Al₅Ni₃PtCo (P4mm, #99), Ga_Al (site 5 of 5), 1 in 20 | rev-vdW-DF2 (remark: doubtful: it includes the strain energy of another functional's geometry) | substitution energy E_sub 0.6 eV
Ag3TeSe3Br (R3m), Sb substituting for Se, 1 in 12 | AM05 (remark: doubtful: it includes the strain energy of another functional's geometry) | substitution energy E_sub 0.9 eV
Zr₄N (Pm3̄m, #221), O_N, 1 in 8 | OFR2 (remark: doubtful: it includes the strain energy of another functional's geometry) | substitution energy E_sub -1.9 eV
MgP₂ (Cmce, #64), Te_P (4-fold site), 1 in 24 | optB86b-vdW (remark: doubtful: it includes the strain energy of another functional's geometry) | substitution energy E_sub 1.4 eV
NiPt₃Ti₄Ge₄ (P4̄m2, #115), Sb_Ge (4-fold site), 1 in 16 | HSE06 (remark: doubtful: it includes the strain energy of another functional's geometry) | substitution energy E_sub 0.7 eV
AlGa₂Sc₂N₅ (R3m, #160), Ti_Sc (site 2 of 2), 1 in 8 | PET-OMat-S (machine-learned potential) | substitution energy E_sub 0.9 eV
RbBr₂Cl (P1̄, #2), Se_Br (4-fold site), 1 in 12 | HSE06 (remark: doubtful: it includes the strain energy of another functional's geometry) | substitution energy E_sub 1.0 eV
kyanite (Al₂SiO₅), Cd_Al (site 2 of 4), 1 in 8 | PBEsol | substitution energy E_sub 7.7 eV
Ca₈SrSb₆ (R3̄, #148), Se_Sb, 1 in 12 | r2SCAN (remark: doubtful: it relaxed to a cell whose proportions differ from the given one's by over 8%) | substitution energy E_sub -0.7 eV
YBa₂B₂O₆Cl (P2₁/m, #11), Sr_Y, 1 in 4 | PBEsol | substitution energy E_sub 4.2 eV
Mo (Im-3m), Ag substituting for Mo, 1 in 32 | LDA (remark: doubtful: it includes the strain energy of another functional's geometry) | substitution energy E_sub 1.7 eV
orthorhombic-II HfO₂, Pd_Hf, 1 in 8 | PBEsol | substitution energy E_sub 10.2 eV